RPBE//rev-vdW-DF2 run on surface reaction AlH(CH3)2(ads) → Al(CH3)2(ads) + H(ads) on Al/Co-terminated CoAl(110) initially covered with 6.6 Cl adatoms per nm², 0.91 nm² of surface per periodic cell (remark: this method puts whole depositions too far uphill) finished: ΔE_rxn (species adsorbed separately) = -0.65 eV
rev-vdW-DF2 run on interstitial P in the subsurface region of the Si-terminated C49 TiSi2(021) surface, axes a < c < b, 1.2 P atoms/nm², most stable site up to 2.37 Å deep (remark: the real surface would probably be partly covered by its own adatoms; a host atom moved far off its site; metastable, as a structure with a displaced host atom lies over 1 eV lower) finished: vertical position of P above the clean surface's outermost atoms = -2.33 Å, minimum P–Si interatomic distance = 2.22 Å, minimum P–Ti interatomic distance = 2.36 Å, Bader charge on P = -1.47 e
HSE run on O vacancy near the interface of HfO2/SiO2 on the (001) surface of Si, interface 3, second contact of SiO2 with HfO2, 1.7 Å into a-SiO2, site coordinated by 2 Si (remark: one site in one model; this method missed its lab check) finished: isotropic Si-29 hyperfine coupling constant of the atom with the largest spin density, charge state +1 = -1140.6 MHz
TASK run on near-interface Si vacancy, SiO2 on relaxed (001) Si0.25Ge0.75, distance to interface 1 = 0.2 Å, in a-SiO2, nearest neighbors 2 × O, 2 × Si (remark: one site in one model; the defect moves or rebonds away from this site; includes a wider rearrangement of the stack; not converged with the cell's size; the same calculation in HSE06 missed its lab check) finished: effective U for charge state -1 = -0.55 eV